Simulation summary

[GGA-PBEsol] PbFeSi (Ima2, no. 46) (remark: not the ground state): heat of formation = 0.23 eV/atom